InGaTe₂ (#23), (100)-plane biaxial strain: +2%; PBE (remark: doubtful: the gap is so narrow that the bands may be crossed or inverted); calculated band gap: 0.1 eV